1. L21 Fe2MnSi, (110)-oriented surface, 7.7 Å thick film: DFT (LDA) DOS near EF (about ±0.2 eV) 0.971 states/eV per atom, DOS spin polarization near EF 38.98 %, largest local magnetic moment (spin contribution) 2.215 μB
2. NbTiO4 in I-4m2, (100) surface, 3.9 Å film: DFT-PBE DOS near EF (about ±0.2 eV) 0.444 states/eV per atom
3. SeSnTi in P3m1, (11-20)-oriented surface, 8.4 Å thick film: DFT (LDA) DOS near EF (about ±0.2 eV) 0.869 states/eV per atom
4. GePt2Si in P21/m, (010)-oriented surface, 3.6 Å thick film: optB88-vdW DOS near EF (about ±0.2 eV) 0.586 states/eV per atom
5. CoPdNi2 in C2/m, (010) surface, 7.8 Å film: DFT-PBE DOS near EF (about ±0.2 eV) 1.367 states/eV per atom, DOS spin polarization near EF -82.15 %, largest local magnetic moment (spin contribution) 2.040 μB
6. Ge in P63/mmc, (10-11)-oriented surface, 9.3 Å thick film: DFT-PBEsol DOS near EF (about ±0.2 eV) 0.424 states/eV per atom
7. LiPd2Sn in Fm-3m: DFT-PBE DOS near EF (about ±0.2 eV) 0.410 states/eV per atom, average band velocity magnitude at EF 8.523 10⁵ m/s
8. AuAl, (100) film, about 13 Å thick, with Tl for the outermost Al: DFT-PBE DOS near EF (about ±0.2 eV) 0.393 states/eV per atom
9. B32 AlLi, (110)-oriented surface, 9.0 Å thick film: r2SCAN+D3(BJ) DOS near EF (about ±0.2 eV) 0.298 states/eV per atom
10. FePbRu2 in Fm-3m, (110)-oriented surface, 11.0 Å thick film: DFT-PBEsol DOS near EF (about ±0.2 eV) 1.009 states/eV per atom, DOS spin polarization near EF 28.23 %, largest local magnetic moment (spin contribution) 3.202 μB
11. rhombohedral Bi in R-3m, (0001)-oriented surface, 7.8 Å thick film: DFT-PBEsol DOS near EF (about ±0.2 eV) 0.175 states/eV per atom
12. Cs4FP in Pmn21, (100)-oriented surface, 11.4 Å thick film: WC DOS near EF (about ±0.2 eV) 0.179 states/eV per atom
13. AgAl in I41/amd, (001)-oriented surface, 8.4 Å thick film: DFT-PBE (remark: doubtful) DOS near EF (about ±0.2 eV) 0.429 states/eV per atom
14. PdPtSi2 in Pmc21, (010)-oriented surface, 18.2 Å thick film: vdW-DF-cx DOS near EF (about ±0.2 eV) 0.417 states/eV per atom
15. BaNi2AsP in I4mm: WC DOS near EF (about ±0.2 eV) 0.751 states/eV per atom
16. ReSiTi in P-62m, (10-10)-oriented surface, 7.9 Å thick film: DFT-PBE DOS near EF (about ±0.2 eV) 0.803 states/eV per atom
17. CoCu4, (100)-cut slab, around 7 Å thick, {211} surface in the parent cubic setting, substitutional Al on the outermost Cu sites: DFT-PBEsol DOS near EF (about ±0.2 eV) 0.571 states/eV per atom, DOS spin polarization near EF -31.52 %, largest local magnetic moment (spin contribution) 1.233 μB
18. CoPdSi2 in P21/m, (010)-oriented surface, 9.9 Å thick film: DFT-PBE DOS near EF (about ±0.2 eV) 0.403 states/eV per atom
19. In2Ir in Fddd, (010)-oriented surface, 7.5 Å thick film: DFT-PBEsol DOS near EF (about ±0.2 eV) 0.655 states/eV per atom
20. CoCuMoNi in I-4m2, (100)-oriented surface, 3.6 Å thick film: DFT-PBE (remark: doubtful) DOS near EF (about ±0.2 eV) 0.738 states/eV per atom
21. rhombohedral Sb in R-3m, (0001)-oriented surface, 7.4 Å thick film: DFT-PBE (remark: doubtful) DOS near EF (about ±0.2 eV) 0.097 states/eV per atom
22. 1T-PtSSe, 2D sheet, 3-layer slab: DFT-PBE (remark: doubtful) DOS near EF (about ±0.2 eV) 0.130 states/eV per atom
23. HfWCN in P3m1, (11-20) surface, 4.5 Å film: DFT (LDA) DOS near EF (about ±0.2 eV) 0.790 states/eV per atom
24. HfZr in P-6m2, (11-20)-oriented surface, 7.9 Å thick film: DFT-PBEsol (remark: doubtful) DOS near EF (about ±0.2 eV) 0.922 states/eV per atom
25. NbWGe2Si2, (100) film, about 12 Å thick (on the ordered crystal's own axes), with Pt for the outermost Ge: DFT-PBEsol DOS near EF (about ±0.2 eV) 0.492 states/eV per atom
26. Ru, (10-10)-cut slab, approximately 12 Å thick, with Co on the outermost Ru sites: DFT-PBE DOS near EF (about ±0.2 eV) 1.209 states/eV per atom, DOS spin polarization near EF -7.41 %, largest local magnetic moment (spin contribution) 1.529 μB
27. PtZnZr4, (100)-cut slab, film thickness ca. 11 Å, Miller indices {001} referred to the underlying tetragonal lattice: DFT (LDA) DOS near EF (about ±0.2 eV) 1.214 states/eV per atom
28. N2TiW2Zr in Amm2, (010)-oriented surface, 7.0 Å thick film: DFT-PBE (remark: doubtful: the cell's symmetry or starting geometry may have kept it from a lower structure) DOS near EF (about ±0.2 eV) 1.022 states/eV per atom
29. HfN2OTi2 in I4mm, (110)-oriented surface, 6.5 Å thick film: revPBE DOS near EF (about ±0.2 eV) 0.450 states/eV per atom
30. Ge2LaMn2 in I4/mmm, (101)-oriented surface, 7.6 Å thick film: DFT-PBEsol DOS near EF (about ±0.2 eV) 0.754 states/eV per atom, DOS spin polarization near EF -11.79 %, largest local magnetic moment (spin contribution) 3.153 μB
31. C3NbTaTi in Imm2, (010)-oriented surface, 6.6 Å thick film: DFT-PBEsol DOS near EF (about ±0.2 eV) 0.236 states/eV per atom
32. HfN2V in P-6m2, (11-20)-oriented surface, 5.9 Å thick film: DFT-PBEsol DOS near EF (about ±0.2 eV) 0.711 states/eV per atom